With DFT (r2SCAN), we obtain for cubic Li3CaY12O12N4 (Im-3m, #229) a bulk modulus B0 of 154 GPa.

Calculations on cubic Ba3V2S8 (I-43d, #220) with DFT (r2SCAN) yield a bulk modulus B0 of 23 GPa.

Calculations on CaAl2C2 (P-3m1) with DFT (r2SCAN) yield a bulk modulus B0 of 132 GPa.

Calculations on triclinic GeNb2Te4 (P-1, #2) with r²SCAN+rVV10 yield a bulk modulus B0 of 39 GPa.

With DFT-PBEsol, we obtain for tetragonal Sc4SiPS2 (I4/mmm, #139) a bulk modulus B0 of 101 GPa.

Calculations on tetragonal AgAuZn2 (P4/mmm, #123) with DFT (r2SCAN) yield a bulk modulus B0 of 121 GPa.

With DFT (r2SCAN), we obtain for tetragonal K4NbO4 (P-42_1c, #114) a bulk modulus B0 of 15 GPa.

With r²SCAN+rVV10, we obtain for rhombohedral Ba3La2Ge2S4 (R-3m, #166) a bulk modulus B0 of 57 GPa.

With DFT (r2SCAN), we obtain for monoclinic Cd2Si2As3P (C2, #5) a bulk modulus B0 of 72 GPa.

With DFT (r2SCAN), we obtain for monoclinic Y3O4F (C2/c, #15) a bulk modulus B0 of 110 GPa.

Calculations on Ga2S (P63/mmc) with r²SCAN+rVV10 yield a bulk modulus B0 of 53 GPa.

Calculations on rhombohedral yttrium(III) selenide (R-3c, #167) with r²SCAN+rVV10 yield a bulk modulus B0 of 66 GPa.

Calculations on hexagonal Co3Sn2Ge (P6/mmm, #191) with DFT (r2SCAN) yield a bulk modulus B0 of 117 GPa.

Calculations on cubic Ir3Ge7 (Im-3m, #229) with DFT (r2SCAN) yield a bulk modulus B0 of 163 GPa.

Calculations on orthorhombic MgBe2O3 (Imm2, #44) with DFT (r2SCAN) yield a bulk modulus B0 of 182 GPa.

Calculations on trigonal CaZnAlGe2 (P3m1, #156) with DFT (r2SCAN) yield a bulk modulus B0 of 60 GPa.

Calculations on tetragonal Ti2Nb2W2Zn (I4mm, #107) with DFT (LDA) yield a bulk modulus B0 of 188 GPa.

With r²SCAN+rVV10, we obtain for tetragonal Ag2CuTaSe4 (P-42m, #111) a bulk modulus B0 of 28 GPa.

Calculations on cubic Sc4Ir7As6 (Im-3m, #229) with DFT (r2SCAN) yield a bulk modulus B0 of 187 GPa.

With r²SCAN+rVV10, we obtain for cubic silver tetraiodozincate (Fd-3m, #227) a bulk modulus B0 of 38 GPa.

Calculations on hexagonal ScMoN2 (P6_3/mmc, #194) with DFT-PBEsol yield a bulk modulus B0 of 288 GPa.

Calculations on tetragonal K2TlW2Mo2O12 (P-4m2, #115) with DFT (r2SCAN) yield a bulk modulus B0 of 209 GPa.

With r²SCAN+rVV10, we obtain for ZnInPS (R3m) a bulk modulus B0 of 72 GPa.

Calculations on monoclinic Sr8BiSb3Se2 (C2, #5) with r²SCAN+rVV10 yield a bulk modulus B0 of 35 GPa.